rev-vdW-DF2 gives the reaction CHCCHCC* → CCCHCC* + H* on Sc/Si-terminated ScSi(010) (axes c < a < b) (remark: this method missed its lab check) an activation barrier relative to the adsorbed reactant of 0.92 eV.
rev-vdW-DF2 predicts that CNH2* dissociation to CNH* + H* at the (111) surface of nickel (remark: this method missed its lab check) has an activation barrier relative to the adsorbed reactant of 1.35 eV.